Computed values

formula; symmetry; system; method; remark; result
HoMnSi; Pnma; (100)-oriented surface, Si-terminated, with Mn beneath; DFT-r2SCAN; -; Δz of surface Si (positive away from the slab center) -0.16 Å
Cu2AlBSe4; I-4; magnesium atom occupying an aluminum lattice site, in the growth that favours it most; r2SCAN with HSE06 band edges; -; midgap formation energy -0.27 eV
fibrous red P; -; substitutional germanium dopant, site 2i at 0.29 0.37 0.33; r2SCAN+rVV10 with HSE06 band edges; -; "unpaired electron number in the q = +1 state 0.00; unpaired electron number in the q = 0 state 1; unpaired electron number in the q = -1 state 0.00"
Ga2SiS; I-42d; fluorine atom occupying a sulfur lattice site; r2SCAN with HSE06 band edges; -; 300 K emission peak width (FWHM) for capture of a VBM hole by the 0 charge state 0.44 eV
1T-ZrS2; -; chlorine atom occupying a sulfur lattice site, in the growth that favours it most; r2SCAN+rVV10 with HSE06 band edges; further charges may be stable; "E_f(q = +1, EF = E_VBM) -1.17 eV; E_f(q = 0, EF = E_VBM) 0.49 eV"
ZnNiP4O12; C2/c; (100)-oriented surface, O-terminated, with PO beneath, from the bulk band edges; DFT-HSE06; -; ionization potential 9.78 eV
MgSnN2; I-42d; antimony atom occupying a tin lattice site; DD-RSH-CAM; -; "ε(+1/0) − Ev 2.55 eV; Ec − ε(+1/0) 0.03 eV"
ordered CuIn0.5Ga0.5Se2; I-42m; (001)-oriented surface, terminated by a half layer of Cu, with 2 Se beneath, from the bulk band edges; DFT-r2SCAN; -; electron affinity χ 4.61 eV
MnP2S8; P-1; -; r2SCAN+rVV10; -; "overall nucleus-to-nucleus thickness of the 2D sheet 3.50 Å; d_interlayer (bulk) 4.89 Å; nearest atom-pair distance across the interlayer gap 3.20 Å"
Zr6SiSb2; P-62m; -; DFT-r2SCAN; -; "Zr–Si nearest-neighbor distance 2.69 Å; Zr–Sb nearest-neighbor distance 2.93 Å"
α-ZnP2; -; phosphorus vacancy, site 8b at 0.01 0.02 0.37; DFT-HSE06; -; "ε(+1/0) − Ev 0.92 eV; Ec − ε(+1/0) 1.22 eV; ε(0/−1) − Ev 1.27 eV; Ec − ε(0/−1) 0.88 eV"
ScMn2Ga5; I4/mmm; (103)-oriented surface, terminated by a half layer of Ga, with a half layer of Sc, a half layer of Ga and Mn beneath; DFT-r2SCAN; -; surface energy 1.39 J/m^2
4H-SiC; P63mc; sulfur atom occupying a carbon lattice site next to a magnesium atom occupying a silicon lattice site; DFT-HSE06; at or just beyond a band edge in HSE06; "ε(+2/+1) − Ev -0.03 eV; Ec − ε(+2/+1) 3.17 eV"
GeSe; P63mc; -; r2SCAN+rVV10; -; "energy of exfoliation 28.3 meV/Å^2; E_exf per atom 173 meV atom⁻¹; electrostatic potential step across the monolayer 0.31 eV; overall nucleus-to-nucleus thickness of the 2D sheet 1.43 Å"
foordite (SnNb2O6); -; nitrogen atom occupying an oxygen lattice site, site 8f at 0.22 0.06 0.35, in the growth that favours it most; r2SCAN with HSE06 band edges; further charges may be stable; midgap formation energy 1.70 eV
A-type La2O3; -; zirconium atom occupying a lanthanum lattice site next to a strontium atom occupying a lanthanum lattice site; PBE0; "the host may rearrange around Sr_La–Zr_La(-1); a level of Zr_La(0) may be missing"; association energy for Sr_La⁻¹ + Zr_La⁰ -> (Sr_La-Zr_La)⁻¹ (energy released on pairing) 0.15 eV
TlAgO2; R-3m; -; DFT-r2SCAN; -; heat of formation -0.55 eV atom⁻¹
RbTmP4O12; P21/c; hydrogen in an interstitial position; DD-RSH-CAM; 4f levels left out; "ε(+1/−1) − Ev 6.40 eV; Ec − ε(+1/−1) 3.89 eV"
tellurite (TeO2); -; niobium atom occupying a tellurium lattice site; r2SCAN+rVV10 with HSE06 band edges; further charges may be stable; "ZPL (h⁺ capture at q = -1) 2.21 eV; Franck-Condon shift dFC for capture of a hole by a center of charge -1 0.78 eV; average phonon energy for hole capture in charge state -1 52 meV; lower limit of the Huang-Rhys parameter for hole capture at q = -1 15.0; classical barrier for nonradiative hole capture in charge state -1 0.65 eV; peak photon energy emitted if hole capture by the -1 charge state is radiative 1.43 eV"
Y2S3; Pnma; Fe on Y's site, site 4c at 0.01 0.25 0.19; DFT-HSE06; -; "ε(+2/0) − Ev 0.24 eV; Ec − ε(+2/0) 1.21 eV; ε(0/−1) − Ev 0.54 eV; Ec − ε(0/−1) 0.92 eV"
CaSiN2; Pbca; P on Si's site, site 8c at 0.23 0.52 0.81, in the growth that favours it most; r2SCAN with HSE06 band edges; further charges may be stable; midgap formation energy 0.37 eV
KAu(IO3)4; C2; potassium antisite on the gold site, in equilibrium with the phases into which the crystal would decompose; r2SCAN with HSE06 band edges; -; midgap formation energy 2.52 eV
alpha-quartz SiO2; P3221; copper in an interstitial position next to a magnesium atom occupying a silicon lattice site; DFT-HSE06; "Mg_Si–Cu_i(+1) can rearrange into a lower defect; Mg_Si–Cu_i(0) can rearrange into a lower defect; Mg_Si–Cu_i can rearrange into a lower defect"; "ε(+1/0) − Ev 1.17 eV; Ec − ε(+1/0) 6.61 eV"
B2 FeCo; -; Ni as a dilute alloying solute; DFT-r2SCAN; "it replaces Co; with a chemical potential of -0.33 eV for the replaced atom"; impurity solution energy relative to its pure element 0.22 eV
BiSbOSe2; P4/nmm; -; r2SCAN+rVV10; -; "energy of exfoliation 30.7 meV/Å^2; E_exf per atom 49 meV atom⁻¹; depth of the monolayer valence band maximum below the vacuum level 4.61 eV; depth of the monolayer conduction band minimum below the vacuum level 4.50 eV"
CaLaRh; R-3m; -; r2SCAN+rVV10; -; heat of formation -0.42 eV atom⁻¹
SrW0.5Cr0.5O4; I41/a; configurationally random alloy; DFT-r2SCAN; -; "average W–O nearest-neighbor distance 1.78 Å; average Cr–O nearest-neighbor distance 1.65 Å"
C6H4N4O3Zn; P21/c; H vacancy, site 4e at 0.47 0.63 0.23; r2SCAN+rVV10 with HSE06 band edges; further charges may be stable; "ε(+1/0) − Ev 2.35 eV; Ec − ε(+1/0) 1.87 eV; ε(0/−1) − Ev 2.71 eV; Ec − ε(0/−1) 1.52 eV"
brownmillerite Sr2In2O5; -; hydrogen in an interstitial position; DD-RSH-CAM; -; "ε(+1/−1) − Ev 3.29 eV; Ec − ε(+1/−1) 0.27 eV"
Zr4C3N; Pm-3m; (110) surface, ending in half a plane of Zr2C2 over Zr2CN; DFT-r2SCAN; -; vacuum work function 3.20 eV
Mg6Se5S; C2/m; F on S's site; r2SCAN with HSE06 band edges; -; "ε(+1/0) − Ev 2.76 eV; Ec − ε(+1/0) 0.01 eV"
TiBi2; Fddd; dilute Sn solute; DFT-r2SCAN; it replaces Bi; "solution energy at the solubility limit 0.06 eV; change in volume on solute incorporation -4.1 Å³ per solute atom"